[r2SCAN+rVV10//rev-vdW-DF2] reaction MoO2(acac)2* → MoO(acac)2* + O* on Mo(110) precovered with 3.4 C2H5 per nm², 1.75 nm² cell, acac: acetylacetonate (remark: the same calculation in rev-vdW-DF2 missed its lab check on clean surfaces' barriers; it binds differently on the clean surface): E_TS(covered) − E_TS(clean), both relative to the gas phase = 1.46 eV
[CCSD(T)//ωB97X-D3(BJ)] dissociative attachment of a free electron to ClCN (gas phase, products CCl⁻ and N), parent molecule: cyanogen chloride (remark: not checked against measurements): 0 K thermochemical threshold energy = 6.62 eV
[RPBE] fcc Cu(111) / melt-quenched TaN (≈ 15 Å) / fcc Cu(111) trilayer, most stable of 3 small sampled cells, bottom-to-top order, close-packed rows aligned, the two electrodes aligned (remark: the same calculation in r2SCAN missed its lab check; a learned potential made the glass): lowest unrelaxed work of separation among the cuts = 2.03 J/m^2, relaxed work of separation at the weakest rigid cut = 1.93 J/m^2, rigid W_sep between the lower Cu and the TaN = 2.85 J/m^2, unrelaxed separation work between the TaN and the overlying Cu = 2.77 J/m^2
[r2SCAN+rVV10] Ru(EtCp)2 adsorbed on Co(0001), with a full layer of H in fcc hollows, associative (non-dissociative) adsorption at 1.19 nm⁻² (remark: a dense layer's value rather than a lone molecule's): minimum non-bonding separation of adsorbate H from surface Co = 2.81 angstrom
[r2SCAN+rVV10] perovskite SrTiO₃ supercell of 4 formula units with 1 Sr replaced by Ti and another 1 Sr removed, lowest-energy config. found, stress σ = 0, s.g. P1 (remark: not checked against measurements): mean Sr–X distance (X = bonded atom) = 2.629 angstrom, d_min of Sr bonds = 2.448 angstrom, CN_eff(Sr) = 9.2, Δr_max(Sr) from the ideal site = 0.36 angstrom, mean Ti–X distance (X = bonded atom) = 1.894 angstrom, d_min of Ti bonds = 1.745 angstrom
[ωB97M-V//ωB97X-D3(BJ)] dissociative attachment process e + TiHF₂ → F⁻ + TiHF in the gas phase (remark: not checked against measurements): 0 K thermochemical threshold energy = 2.99 eV
[HSE06] monoclinic HfO2 (space group P21/c), interstitial Ta, net spin 1 μB at charge +2 and 0 μB at charge +1 (remark: such values missed their lab check): emission linewidth at 0 K for electron capture by the +2 charge state = 0.43 eV
[scalar-relativistic LDA] isolated V⁰–Br⁰ atom pair, lowest electronic state found, head-on collision, vs. center-of-mass energy (remark: not checked against measurements): minimum interatomic separation R_min in a collision at 1000 eV = 0.549 angstrom, minimum interatomic separation R_min in a collision at 3000 eV = 0.3835 angstrom
[HSE06] Hf₂Ge (space group I4/mcm), r2SCAN-relaxed structure: a-axis ρ₀λ figure of merit in the constant-mean-free-path approximation = 32.5 ×10⁻¹⁶ Ω m², (ρ₀λ)_c, constant mean free path = 11.2 ×10⁻¹⁶ Ω m², constant-mean-free-path ρλ (harmonic mean over the three principal axes) = 19.9 ×10⁻¹⁶ Ω m²
[ωB97M-V//ωB97X-D3(BJ)] gaseous SiH2(dmp), name: (3-dimethylaminopropyl)dihydridosilicon (remark: not checked against measurements): adiabatic ionization energy = 4.08 eV
[ωB97M-V//ωB97X-D3(BJ)] gaseous TiCl3(OMe), name: trichloro(methoxo)titanium (remark: not checked against measurements; unsure, as CCSD(T) disagrees): EA_adiab = 2.43 eV, anion vertical detachment energy = 3.03 eV
[r²SCAN] a-InGaZnO₄ (cooling rate 270 K/ps), O atom (bonded to 1 In, 2 Ga and 1 Zn; 2.71 Å from the defect) at an O vacancy holding one H (charge +1; as H on metal; the missing O was bonded to 2 In, 1 Ga and 1 Zn; nearest metals In at 2.0 Å, Zn at 2.2 Å, In at 2.8 Å, Ga at 3.3 Å and Ga at 3.5 Å) (remark: not checked against measurements; a learned potential made the glass; includes a lasting rearrangement of the glass; without the cell's charged background, about 0.2 eV higher per unit of positive charge; with the core hole its sign may differ): initial-state chemical shift of the O 1s binding energy from its mean in the defect-free film = 0.77 eV, defect-induced initial-state shift in the O 1s binding energy of the same atom = 0.17 eV
[r²SCAN] TaAs (space group I41md), free-standing 1.12 nm thick (112) film, 10 atomic layers, unlike faces with the top one Ta-terminated (remark: magnetic here, unlike the bulk, perhaps spuriously; functionals differ widely on its moments): highest atom-resolved magnetic moment = 0.59 Bohr magnetons, algebraically smallest magnetic moment on any atom (largest moment defined as positive) = -0.02 Bohr magnetons, Σμ_i over all atoms in the 20-atom cell = 2.34 Bohr magnetons
[PBEsol] wurtzite AlN with Mg on 16.7% of the cation sites and Ta on 8.33% of the cation sites, (0001) film at +3% biaxial strain, one quasi-random Al36Mg8Ta4N48 cell, lowest unconstrained path found for polarization reversal in 48 formula units (remark: not checked against measurements): polarisation switching barrier = 62.3 meV per formula unit
[DD-RSH-CAM] rhombohedral barium metatitanate, oxygen-site carbon (remark: this charge state isn't settled): distance between C and its nearest neighbor O in the +6 charge state = 1.26 angstrom, displacement of C from the lattice site in charge state +6 = 3.07 angstrom, distance between C and its nearest neighbor O in the +4 charge state = 1.26 angstrom, displacement of C from the lattice site in charge state +4 = 0.85 angstrom, distance between C and its nearest neighbor O in the +1 charge state = 1.37 angstrom, displacement of C from the lattice site in charge state +1 = 0.29 angstrom
[DLPNO-CCSD(T)/CBS//B3LYP-D4 plus ωB97M-V/SMD solvation] HF-induced Si–C bond rupture in Si(OH)₃-CH₂SiH₃ (a molecular model of SiC or SiCO) in aqueous media, dissociative reaction path, 1 M etchant, 3 added explicit waters (remark: this method missed its lab check; no saddle was found, so a constrained structure stands in for it): ΔG‡(TS3) relative to separated reactants (Si–F formation + 3 H transfers, 25 °C) = 148.9 kJ/mol
[PBEsol] zincblende gallium monoarsenide (space group F4̄3m), gallium-vacancy-assisted migration of gallium-site tin, path: the lowest for long-range travel, charge -2 (remark: a rival form or path lies close; the same calculation in r2SCAN missed its lab check): lowest principal component of the activation elastic dipole tensor, transition state minus the orientation average of the ground state (positive if the crystal expands) = -2.6 eV, middle principal value of the elastic dipole difference between the transition state and the orientational average of the ground state, positive for expansion = 0.9 eV, maximum eigenvalue of the elastic dipole difference P_saddle − ⟨P_gs⟩, with ⟨ ⟩ the average over orientations (positive = expansive) = 5.1 eV
[r2SCAN with spin–orbit coupling] D0a Pt₃Nb, crystal structure from r2SCAN, cell edges a, c, b in order of increasing length: Sharvin conductance per unit area through the (001) plane = 0.282 ×10¹⁵ S/m², Sharvin conductance per unit area through the (100) plane = 0.472 ×10¹⁵ S/m², Sharvin conductance per unit area through the (010) plane = 0.516 ×10¹⁵ S/m², Sharvin conductance per unit area through the (110) plane = 0.495 ×10¹⁵ S/m², Sharvin conductance per unit area through the (101) plane = 0.421 ×10¹⁵ S/m², Sharvin conductance per unit area through the (011) plane = 0.416 ×10¹⁵ S/m²
[RPBE//rev-vdW-DF2] reaction Ni(EtCp)* → Ni(cyclo[C(CHCH3)CHCHCHCH])* + H* on Ni/Si-terminated NiSi(111) (remark: the barrier may be too low, as DFT didn't follow the whole path): activation energy from the adsorbed reactant = 0.73 eV
[r2SCAN on r2SCAN+rVV10 geometries] α-cristobalite SiO2(101) with 4.9 single silanols per nm², O atom (in C9H17N2O3Zr; bonded to 2 O) of the adsorbed product of the step O-Zr(C5H5)(NMe2)2* + O3 → O-Zr(C5H5)(NMe2)(NMeCH2-OOOH)* (earlier: ZrCp(NMe2)3 binds at O-H and loses NMe2 as HNMe2), coverage 0.61 per nm² (remark: the product may have lower forms): ground-state Bader charge of O = -0.06 e
[PBE0-D3(BJ)//ωB97X-D3(BJ)] gas-phase EI fragmentation B(SiCl₃)Cl₂ + e⁻ → [B(SiCl₃)Cl]⁺ + Cl + 2e⁻ (remark: not checked against measurements): 0 K thermochemical threshold energy = 12.40 eV
[r2SCAN+rVV10//rev-vdW-DF2] reaction AlH2(acac)* → AlH(acac)* + H* on Al/Rh-terminated RhAl(110), acac: acetylacetonate (remark: the same calculation in rev-vdW-DF2 missed its lab check): activation energy from the adsorbed reactant = 0.05 eV, saddle-point energy with respect to the gaseous reactant = -3.65 eV
[r²SCAN] dititanium carbide (Ti₂C) (space group Fd3̄m), r2SCAN-relaxed structure: v_F (Fermi-surface average) = 3.49 ×10⁵ m/s
[r2SCAN + T-matrix and Boltzmann transport] wurtzite gallium mononitride, gallium-site aluminum, charge state 0, 1×10²⁰ defects per cm³ (remark: this method missed its lab check): ⟨τ_ph-def⁻¹⟩ at 1 THz (mass difference only) = 0.016 ns⁻¹, ⟨τ_ph-def⁻¹⟩ at 1.5 THz (mass difference only) = 0.082 ns⁻¹, ⟨τ_ph-def⁻¹⟩ at 2 THz (mass difference only) = 0.25 ns⁻¹, ⟨τ_ph-def⁻¹⟩ at 3 THz (mass difference only) = 1.3 ns⁻¹, ⟨τ_ph-def⁻¹⟩ at 4 THz (mass difference only) = 4.6 ns⁻¹, ⟨τ_ph-def⁻¹⟩ at 6 THz (mass difference only) = 35 ns⁻¹
[rev-vdW-DF2] CH2CCH adsorbed on Si-terminated PtSi(011) (axes b < a < c): net charge of the adsorbed species by Bader analysis = -1.37 e, change in work function due to adsorption of one adsorbate per 1.58 nm² = -0.22 eV, highest adsorbate normal-mode frequency (harmonic approximation) = 3114 cm-1
[r2SCAN-D4/SMD//B3LYP-D4 with no outer waters and a literature proton hydration energy] [SiF₄(OH)]⁻ + H₂O = [SiF₄(OH)₂]²⁻ + H⁺ (aqueous) (remark: the same calculation in ωB97M-V/SMD missed its lab check; the method's mean absolute error on like measurements is 4.0 log units): pKa (25 °C) = 16.3
[HSE06] cubic gallium monophosphide, gallium vacancy, charge -1, spin 1, about C3v symmetry, nucleus: Ga with 4 P at 2.36 to 2.37 Å, 4.61 Å from the atom with the most spin, mean of 3 alike (remark: the isotropic part lacks core polarization): principal value of A(⁶⁹Ga) closest to zero = -4.84 MHz, gallium-69 hyperfine parameter along the principal axis of second-strongest coupling = -5.00 MHz, ⁶⁹Ga A-tensor eigenvalue of largest magnitude = -5.31 MHz
[r2SCAN+rVV10] a single Bi adatom on W(110), unreacted with the surface (remark: this method missed its lab check): −E_ads, relative to the free atom (positive for stable adsorption) = 4.44 eV
[PBEsol on HSE06 geometries] diamond cubic elemental silicon (space group Fd3̄m), interstitial titanium, charge +1, spin 3/2, about Td symmetry, nucleus: Si with 4 Si at 2.35 to 2.42 Å and 1 Ti at 2.77 Å, 2.77 Å from the atom with the most spin, mean of 6 alike: Voronoi spin population of the atom = 0.106 electrons
[RPBE] Al3Ir (space group P63/mmc) (remark: not checked against measurements; the lattice has imaginary phonons at 295 K in one or more functionals): Fermi surface area (both spin channels included) = 12.4 Å⁻², v_F (Fermi-surface average) = 6.42 ×10⁵ m/s, density of states at the Fermi level = 0.253 states/(eV atom)
[ωB97M-V//ωB97X-D3(BJ)] Cl⁺ fragment ion production via e⁻ + SiH₂Cl₂ → SiH₂Cl + Cl⁺ + 2e⁻ in the gas phase (remark: not checked against measurements): 0 K thermochemical threshold energy = 17.77 eV
[DD-PBE0] Cl on O's site in amorphous In-Ga-Zn oxide (In:Ga:Zn = 2:1:1), at an O site originally bonded to Zn at 1.99 Å, Zn at 2.02 Å, In at 2.15 Å, In at 2.17 Å, Fermi level at the conduction band minimum, against ½Cl2 and ½O2 (remark: a learned potential made the glass; not checked against measurements; one site in one model): energy of formation for charge state +1 = 2.24 eV